Formula  Space group  Case  Theory  Remark  Result
Li5NBr2  Immm  (010) surface, 6.0 Å film  DFT (PBEsol)  -  ionisation energy 4.28 eV
Cs2K2ZnBiSb  R3m  -  PBEsol+D3(BJ)  doubtful: it includes the strain energy of another functional's geometry  ΔEf -0.35 eV atom⁻¹
RbNa2Au3Sb2  R-3m  -  DFT (PBEsol)  -  G_Hill 15.48 GPa; Young's modulus E in the Hill approximation 39.25 GPa; C11 48.60 GPa; C12 23.03 GPa; C13 18.48 GPa; C33 39.06 GPa
MgCd2Zn2S5  Cm  (010) surface, 7.9 Å film  GAM  doubtful: it includes the strain energy of another functional's geometry  E_surf 0.41 J/m2
Au2Sn3  R-3c  (10-11) surface, 5.9 Å film  hybrid DFT (HSE06)  -  theoretical Eg 0.00 eV
PtAg  Pmmn  (010) surface, 7.1 Å film  DFT (r2SCAN)  -  work function φ 5.01 eV
TaMoNiAl  F-43m  Re_Mo, 12.5% Re  HISS  -  density of electronic states g(E) within roughly 0.4 eV on either side of the Fermi level 0.216 states/eV per atom
Pd3AgCu2  P4/mmm  neutral H_i, 24-atom cell  DFT (r2SCAN)  -  density of electronic states g(E) within roughly 0.4 eV on either side of the Fermi level 0.751 states/eV per atom
YAuGa6  P4/mmm  neutral C interstitial, 32-atom cell, from the pure elements  DFT-LDA  doubtful: it includes the strain energy of another functional's geometry  energy of formation 5.27 eV
Cs2LiPO4  Cmc21  Na_Li, 1 in 4  DFT (PBEsol)  -  ΔE_sub 0.93 eV
Zr3TiMo2N6  P-1  neutral V_N (next to 2 Mo, 1 Ti and 3 Zr), 36-atom cell  DFT (r2SCAN)  -  density of electronic states g(E) within roughly 0.4 eV on either side of the Fermi level 0.391 states/eV per atom
RhPoBr  C2/m  sheet, 2 layers  r²SCAN+D3(BJ)  -  theoretical minimum direct band gap 1.088 eV
L12 Ni3Ge  Pm-3m  In substituting for Ge, 1 in 8  DFT-LDA  -  density of electronic states g(E) within roughly 0.4 eV on either side of the Fermi level 0.808 states/eV per atom
Pt2PdAl  P4/mbm  Hg substituting for Al, 1 in 8  MS-PBEl  -  density of electronic states g(E) within roughly 0.4 eV on either side of the Fermi level 0.598 states/eV per atom
SrRu2Ga5  C2/m  -  GAM  -  volume per atom 18.8 Å^3/atom
Ti2Ni2Sn  P42/mnm  -  DFT (r2SCAN)  -  density of electronic states g(E) within roughly 0.4 eV on either side of the Fermi level 0.533 states/eV per atom
Ta5Mn4Rh  P4/mmm  (101) surface, 11.8 Å film  DFT (PBEsol)  -  E_surf 3.27 J/m2
La2BiTe  R-3m  (11-20) surface, 9.2 Å film  DFT (PBEsol)  -  E_surf 0.89 J/m2
Mg3Pd  P63cm  neutral O_i, 24-atom cell, Mg-rich  DFT (r2SCAN)  -  energy of formation -3.94 eV
Mg2SeTe  I-42d  (110) surface, 17.5 Å film  r²SCAN+D4  -  theoretical minimum direct band gap 3.155 eV
FeIr2  P-3m1  Co_Fe, 1 in 9  PBEsol+DMFT  -  highest long-lived on-site d-electron moment in the paramagnetic (PM) phase 1.839 Bohr magnetons; largest instantaneous d-shell magnetic moment 2.425 Bohr magnetons
SnSTe  I41md  neutral Te_Sn, 24-atom cell, from the pure elements  DFT (PBEsol)  doubtful: this method may have relaxed the cell to another structure than the given one  energy of formation 0.96 eV
ZnSnSbBi  -  (11-20) surface slab, about 9 Å thick (on the ordered crystal's own axes), with As for the outermost Bi  DFT (r2SCAN)  -  EA 4.49 eV
Sr3Mg2In9  C2/m  neutral V_Mg, 28-atom cell, from the pure elements  DFT (r2SCAN)  -  energy of formation 0.40 eV